- Li2Cu2HfTe4 (space group C2/m): r²SCAN+rVV10 centre of gravity of the occupied Te 5p states with respect to the Fermi energy -3.36 eV
- scheelite-type RbOsO4: r2SCAN m_h* (ab plane) 12 m_0
- Gd2Ge2O7 (gadolinium pyrogermanate) (space group P-1, #2): r2SCAN number of electrons in occupied 4p states per Ge atom 1.0, centroid of the occupied Ge 4p PDOS (E_VBM = 0) -3.95 eV, number of electrons in occupied 2p states per O atom 5.0, centroid of the occupied O 2p PDOS (E_VBM = 0) -2.24 eV
- Fr4HBr3 (space group Cmmm, #65): r²SCAN+rVV10 shifted to the HSE06 gap RI (long-wavelength limit) 1.68, electronic part of the relative permittivity (ε_el) 2.81, index of refraction at 589 nm 1.71, zero-frequency electronic birefringence Δn(0) 0.002, birefringence at a wavelength of 589 nm 0.003, Abbe's number 26
- Cs5AuBi2 (space group R-3m, #166): r²SCAN+rVV10 E_form -0.56 eV per atom
- Ni2IrGa (space group P4/mmm): r2SCAN size of the spin moment per nickel atom with spin-orbit interaction included 0.47 Bohr magnetons, size of the spin moment per iridium atom with spin-orbit interaction included 0.16 Bohr magnetons, total spin moment M_spin with spin–orbit coupling (SOC) 1.01 μB per formula unit
- Yb2Tl (space group Pnma, #62): r2SCAN DOS(E_F) 1.45 per eV per atom
- Nd3CuGeS7 (space group P63, #173): r²SCAN shifted to the HSE06 gap refractive index for 589 nm light polarised normal to the c axis 2.79, n (E ∥ c, λ = 589 nm) 2.68